{"compound": "BaPbCdO2Br2", "space_group": "#8", "method": "DFT-r2SCAN", "remark": "doubtful: two programs disagree under PBEsol", "mean distance from the Cd site to its 2 nearest neighbours [Å]": 2.087}